Computed values

MoSi₂ (C11b) (211) twin boundary with As on Si sites, solute swapped for a Si atom 1.2 Å from the plane of the boundary, one per 0.85 nm² of boundary area
functional: r²SCAN
remark: not checked against measurements
segregation energy from a substitutional site in bulk MoSi2 (negative if bound): -0.33 eV